compound; symmetry; functional; heat of formation [eV/atom]
Mo2Cu3O9; P-1, no. 2; r2SCAN+U; -1.45
CaInSn2; P4/mmm; r2SCAN; -0.38